DFT results

Calculations on the reaction [C4H11N]* + MoO2Cl2 → [C4H11N]·MoO2Cl2 at a full inhibitor layer of butylamine (bound by BuNH2 → C4H11N*; 1.7 per nm²), less one molecule per cell, on amorphous Si₃N₄ with surface densities of 4.3 NH₂ and 4.3 NH per nm² (1.16 nm² supercell, gas pressure 10 Pa) with transition-state theory on HSE06-D3(BJ)//r²SCAN+rVV10 (remark: not checked against measurements; its edge-sharing tetrahedra may be unusually reactive; one patch of a glass that a learned potential made; the reference layer relaxed to a lower form; the slab has a lower form; with estimated vibrations) yield a decadic logarithm of the rate coefficient in s⁻¹ for reaction out of the adsorbed state at 400 °C of -3.3.
With r²SCAN-D4//PBE0-D3(BJ), we obtain for the gas-phase reaction In(Me-amd)3 + H2O → In(OH)(Me-amd)2 + HMe-amd (Me-amd: N,N'-dimethylacetamidinato) (remark: not checked against measurements) an enthalpy of reaction at 298 K of 34.9 kJ/mol.
With rev-vdW-DF2, we obtain for N2H4 adsorbed on Mo(110) precovered with 1.7 PhEt per nm² (1.75 nm² cell, PhEt: ethylbenzene) (remark: this method missed its lab check on clean surfaces; the search may have missed a lower arrangement of the layer; the clean surface's cell may differ in width) a weakening of adsorption relative to the clean surface (positive if weaker) of 0.44 eV.
With r²SCAN+rVV10, we obtain for fluorine adatom on a clean iridium (111) surface (0.98/nm² coverage) a deformation energy of the substrate of 0.06 eV, an adsorbate-surface interaction energy relative to the deformed fragments of -3.50 eV, a change in nonlocal dispersion energy on adsorption of -0.08 eV, a change in zero-point energy upon adsorption of 0.05 eV and a largest harmonic wavenumber of the adsorbed species of 519 1/cm.
Calculations on CHCCHCHCC* → CHCCH* + CHCC* on Si-terminated PtSi(011) (lattice parameters b < a < c) with harmonic transition-state theory on optB88-vdW//rev-vdW-DF2 (remark: the same calculation in rev-vdW-DF2 missed its lab check on barriers) yield a lg(k_fwd/s⁻¹) at 200 °C of -9.9, a lg(k_fwd/s⁻¹) at 300 °C of -5.9, a lg(k_fwd/s⁻¹) at 400 °C of -3.0 and a log10 of the reverse rate coefficient in s⁻¹ per surface site at 300 °C, for unit coverages of the reacting species of 0.4.
Calculations on gaseous TaCl2 (name: tantalum dichloride) with binary-encounter-Bethe (BEB) theory on Hartree-Fock orbitals with an ωB97M-V threshold (remark: not checked against measurements; Hartree-Fock's electronic state may differ from DFT's; a ground state's spin is unsure) yield a 70 eV total electron ionisation (EI) cross-section of 11.8 Å², a 100 eV total electron ionisation (EI) cross-section of 11.2 Å², a 200 eV total electron ionisation (EI) cross-section of 8.56 Å², a 500 eV total electron ionisation (EI) cross-section of 4.90 Å² and a 1000 eV total electron ionisation (EI) cross-section of 2.94 Å².
With RPBE//rev-vdW-DF2, we obtain for the loss of one H atom from adsorbed CH₃C(CH)(CH₃)NH₂ to the Ru(0001) surface, leaving CH₃C(C)(CH₃)NH₂* and H* an activation barrier relative to the adsorbed reactant of 0.29 eV.
With HSE06, we obtain for an interstitial P atom (Pᵢ) in InSb (remark: a lower state may be missing; this method missed its lab check) a q_max (stable charge states) of 1 e and a lowest stable defect charge state of 0.00 e.
With transition-state theory on rev-vdW-DF2//r²SCAN+rVV10, we obtain for the reaction O-[C2H6ClSi]* + Hf(NMe2)4 → O-Hf(NMe2)3* + [C2H6ClSi]NMe2 (Hf(NMe2)4 = tetrakis(dimethylamido)hafnium) at a full inhibitor layer of dichlorodimethylsilane (bound by SiMe2Cl2 + H* → SiC2H6Cl* + HCl; 2.8 per nm²), less one molecule per cell, on non-crystalline SiO₂ with 4.1 surface OH groups per square nanometer (1.45 nm² supercell, gas pressure 10 Pa) (remark: not checked against measurements; from a constrained structure, not a true saddle; one patch of a glass that a learned potential made; the slab has a lower form; the true top may be higher; with estimated vibrations) a decadic logarithm of the rate coefficient in s⁻¹ for reaction out of the adsorbed state at 250 °C of 0.7.
Calculations on SiH₂F₂* on the Ni-terminated δ-Ni₂Si(100) surface (axes b < a < c) with detailed balance with unit sticking on rev-vdW-DF2 (remark: this method missed its lab check on binding energies) yield a common logarithm of the desorption rate coefficient k_des in s⁻¹ at 200 °C of -1.9, a common logarithm of the desorption rate coefficient k_des in s⁻¹ at 300 °C of 1.3 and a common logarithm of the desorption rate coefficient k_des in s⁻¹ at 400 °C of 3.5.
With r2SCAN, we obtain for an O atom (bonded to 1 In, 1 Ga and 2 Zn; to 1 In, 1 Ga and 1 Zn without the defect; 3.51 Å from the defect) at an O vacancy (charge +2; the missing O was bonded to 1 In, 1 Ga and 1 Zn; nearest metals In at 1.9 Å, Zn at 2.0 Å, Ga at 2.5 Å, Ga at 3.1 Å and Ga at 3.3 Å) in amorphous phase of InGaZnO₄ (270 K/ps quench) (remark: such values missed their lab check; a learned potential made the glass) a nuclear quadrupole coupling constant C_Q of ¹⁷O of -3.43 MHz and an electric-field-gradient (EFG) asymmetry η of 0.72.
With optB88-vdW//rev-vdW-DF2, we obtain for cyclic C(CCH)CCHCHCH adsorbed on the Rh(211) surface (remark: the same calculation in rev-vdW-DF2 missed its lab check) a ΔE_form (ref. CH₄(g) and H₂(g)) of 6.70 eV.